Calculated properties

We ran r2SCAN on a (311) slab of Nb3Co3C (space group Fd-3m) and found that its surface energy per unit area is 2.75 J/m2.
We ran the study of adsorption in the RPA (on RPBE's orbitals and structures) on a (001) slab of SrIr2Ge2 (space group I4/mmm) and found that its energy of on-top CO relative to the most favourable alternative site in the random-phase approximation is -0.01 eV.
We ran r2SCAN on a (010) slab of DyMoO4Br (space group P-1) and found that its r2SCAN molecular adsorption energy of H2 is -0.15 eV.
We ran r2SCAN on the (10-10) surface of CaNd5In3 (space group P-62m) and found that its workfunction is 3.43 eV.